With r2SCAN, we obtain for Nb₄GaSb₂ (I4/mcm) a calculated band gap with spin-orbit coupling of 0.00 eV.
With r2SCAN, we obtain for SrAu11Ge (C2/m) a plasma frequency of 4.59 eV, a rms Fermi velocity of 7.44 ×10⁵ m/s, a resistivity times mean free path of 18.4 ×10⁻¹⁶ Ω m², a lowest plasma frequency of 4.28 eV, a highest plasma frequency of 5.02 eV and a resistivity times mean free path along best axis of 16.1 ×10⁻¹⁶ Ω m².